Simulation summary

Rh5WMo2 in Amm2 by MACE-MPA-0 (machine-learned potential) => vt (polycrystal) 3.289 km s⁻¹, elastic-constant Debye temperature TD 447.9 K
NbTaP2O10 in Amm2 by hybrid DFT (HSE06) => vt (polycrystal) 3.104 km s⁻¹, elastic-constant Debye temperature TD 437.8 K
Hg3Cd3Se2Te2S2 in Cm by Stillinger-Weber (force field) => vt (polycrystal) 1.826 km s⁻¹, elastic-constant Debye temperature TD 198.6 K
HfSnGe2O8 in Imm2 by DFT (PBEsol) => vt (polycrystal) 3.683 km s⁻¹, elastic-constant Debye temperature TD 551.5 K
Al3Fe2Mn in P4/mmm by DFT (PBEsol) => vt (polycrystal) 4.166 km s⁻¹, elastic-constant Debye temperature TD 604.8 K
InAlCdO4 in Imma by MACE-MPA-0 (machine-learned potential) => vt (polycrystal) 3.055 km s⁻¹, elastic-constant Debye temperature TD 438.8 K
Al5As4Sb in R3m by DFT (PBEsol) => vt (polycrystal) 3.090 km s⁻¹, elastic-constant Debye temperature TD 354.6 K
Tl3YLa2Se6 in C2/m by SevenNet-l3i5 (machine-learned potential) => vt (polycrystal) 1.629 km s⁻¹, elastic-constant Debye temperature TD 171.0 K
Ga2AlBaSi in I4mm by hybrid DFT (HSE06) => vt (polycrystal) 2.612 km s⁻¹, elastic-constant Debye temperature TD 307.0 K
K2GaCoO4 in Pm by DFT (PBEsol) => vt (polycrystal) 2.243 km s⁻¹, elastic-constant Debye temperature TD 288.3 K
MgCdZn2Te4 in Cm by DFT (PBEsol) => vt (polycrystal) 1.808 km s⁻¹, elastic-constant Debye temperature TD 192.7 K
Cu4NiCo5La2 in Cmmm by PET-OMat-S (machine-learned potential) => vt (polycrystal) 2.406 km s⁻¹, elastic-constant Debye temperature TD 326.1 K
K6B2Sb3As in P1 by DFT (PBEsol) => vt (polycrystal) 1.538 km s⁻¹, elastic-constant Debye temperature TD 157.6 K
Ge5Se6 in C2/m by DFT (PBEsol) => vt (polycrystal) 2.127 km s⁻¹, elastic-constant Debye temperature TD 252.3 K
Al2B3N5 in Imm2 by DFT (r2SCAN) => vt (polycrystal) 7.768 km s⁻¹, elastic-constant Debye temperature TD 1302 K
Sn2SrCs2Se3S in Cm by DFT (PBEsol) => vt (polycrystal) 1.516 km s⁻¹, elastic-constant Debye temperature TD 156.7 K
KRbIn2As2O in Cm by DFT (PBEsol) => vt (polycrystal) 1.916 km s⁻¹, elastic-constant Debye temperature TD 212.8 K
NiGa2Se4 in P-42m by DFT (PBEsol) => vt (polycrystal) 1.932 km s⁻¹, elastic-constant Debye temperature TD 228.0 K
AuGaSTe in Cc by DFT (r2SCAN) => vt (polycrystal) 1.468 km s⁻¹, elastic-constant Debye temperature TD 163.6 K
KFrBrCl in P2/m by PET-MAD-S 1.6 (machine-learned potential) => vt (polycrystal) 1.303 km s⁻¹, elastic-constant Debye temperature TD 125.6 K
BiLi4K2As in Pmm2 by rVV10 => vt (polycrystal) 1.895 km s⁻¹, elastic-constant Debye temperature TD 210.5 K
Li2BiSbS4 in P2/m by DFT (PBEsol) => vt (polycrystal) 2.435 km s⁻¹, elastic-constant Debye temperature TD 295.2 K
Mg5SSe4 in Immm by DFT (PBEsol) => vt (polycrystal) 3.412 km s⁻¹, elastic-constant Debye temperature TD 416.7 K
Y3LaO in P4/mmm by hybrid DFT (HSE06) => vt (polycrystal) 2.422 km s⁻¹, elastic-constant Debye temperature TD 271.6 K
Ge7C3 in Imm2 by DFT (PBEsol) => vt (polycrystal) 3.434 km s⁻¹, elastic-constant Debye temperature TD 452.7 K
MgSr2BaO in P4/mmm by DFT (PBEsol) => vt (polycrystal) 2.287 km s⁻¹, elastic-constant Debye temperature TD 242.2 K
BaSrZnO2Br2 in Cm by DFT (PBEsol) => vt (polycrystal) 1.925 km s⁻¹, elastic-constant Debye temperature TD 226.1 K
Mo2CaBaO8 in I-4 by vdW-DF2 => vt (polycrystal) 2.497 km s⁻¹, elastic-constant Debye temperature TD 331.0 K
HfAuAgLi2S4 in I222 by DFT (PBEsol) => vt (polycrystal) 1.776 km s⁻¹, elastic-constant Debye temperature TD 213.1 K
AlGaB2N4 in R3m by DFT (PBEsol) => vt (polycrystal) 5.596 km s⁻¹, elastic-constant Debye temperature TD 913.4 K
CaAg2SiSe2S2 in C2 by DFT (PBEsol) => vt (polycrystal) 1.528 km s⁻¹, elastic-constant Debye temperature TD 183.7 K
MgCd5HfO8 in Immm by MACE-MPA-0 (machine-learned potential) => vt (polycrystal) 2.412 km s⁻¹, elastic-constant Debye temperature TD 335.2 K